Computed values

SCAN run on Sn2SSe [Pmn21], (100) surface, 8.2 Å film (remark: doubtful: it includes the strain energy of another functional's geometry) finished: surface energy = 0.4 J/m2